| compound | symmetry | system | method | result |
|---|---|---|---|---|
| Cu2ZnSnSe3S | Cm, #8 | - | r2SCAN meta-GGA | states at the Fermi level 0.002 per eV per atom |
| SrSbS2I | P2_1/m, #11 | 121Sb Mössbauer parameters | r2SCAN+rVV10 | isomer shift against InSb (Sb) -4.74 mm/s; quadrupole coupling (Sb) 12.22 mm/s; field gradient Vzz (Sb) -27.9 ×10²¹ V/m²; field gradient's asymmetry (Sb) 0.84 |
| L21 Ru2TiSi | - | - | r2SCAN meta-GGA | electron density of states mass 0.95 m_e; effective density of conduction states at 300 K 2.3e+19 per cm³; distance to the next conduction band 0.39 eV; hole mass 0.23 m_e; hole density of states mass 0.54 m_e; effective density of valence states at 300 K 9.8e+18 per cm³ |
| NbIrAl2 | P4/mmm, #123 | - | r2SCAN meta-GGA | states at the Fermi level 0.26 per eV per atom |
| ordered GaTeI0.5Cl0.5 | Cm, #8 | - | r2SCAN+rVV10 | mean electron mass 0.34 m_e |
| Ba2Ca(HPO4)2(H2PO4)2 | P2_1/c, #14 | - | r2SCAN meta-GGA | elastic constant (C44) 29.4 GPa; elastic constant (C55) 30.7 GPa; elastic constant (C66) 30.5 GPa; elastic constant (C15) -5.3 GPa; elastic constant (C25) -3.7 GPa; elastic constant (C35) 0.1 GPa |
| Mg14NbZn | P-6m2, #187 | - | r2SCAN meta-GGA | energy of formation 0.07 eV/atom |
| ZrAu2 | I4/mmm | - | r2SCAN meta-GGA | volume 18.8 Å³/atom |